Simulation summary

When an unsupported (112) nanosheet comprising 8 cationic layers of t-Hf₀.₅Zr₀.₅O₂ (P42/nmc) (Miller indices referred to a 3.6 × 3.6 × 5.2 Å cell, alternating Hf and Zr planes, 4 H₂O adsorbed per 37 Å² cell on each surface) is calculated with LDA on r²SCAN+rVV10 geometries (remark: the same calculation in r2SCAN+rVV10 missed its lab check; it may have no barrier to the lower form; rough, as the bare film leaves this phase; only metastable), the integral adsorption energy per H₂O, starting from the uncovered film (negative for exothermic uptake) is -1.570 eV.
When an unsupported (011) thin film of polar orthorhombic HfO₂ (space group Pmn21) with a thickness of 5 metal-atom layers (indexed on a 3.4 × 5.1 × 3.8 Å cell, with 1 × (OH⁻ added on the positive face and H⁺ added on the negative face) per 43 Å² cell, faces named by its polarization as cut) is calculated with r²SCAN on r²SCAN+rVV10 geometries (remark: not checked against measurements; the film left that phase as it relaxed, and what it became depends on the search; rough, as the bare film leaves this phase), the ΔE per surface charge pair added by H₂O uptake, vs. the bare slab (negative if favorable) is 0.005 eV.
We ran one-shot HSE06 on r²SCAN+rVV10 orbitals and geometries on a Pca2_1 ZrO₂ (001) slab in vacuum (8 cation layers) (polar axis [001], adsorbed species: OH⁻ (positive face) and H⁺ (negative face), 1 each per 27 Å²) (remark: not checked against measurements; rough, as the bare film leaves this phase) and found that its ΔE per surface charge pair added by H₂O uptake, vs. the bare slab (negative if favorable) is -0.506 eV.